Calculated properties

## amorphous InGaZnO4 (cooled at 270 K/ps), O atom (bonded to 1 In, 2 Ga and 1 Zn at 1.88 to 2.28 Å), defect-free, quenched sample 6
r²SCAN results
remark: such values missed their lab check; a learned potential made the glass
nuclear quadrupole coupling constant C_Q of ¹⁷O: 3.45 MHz
EFG asymmetry parameter η: 0.76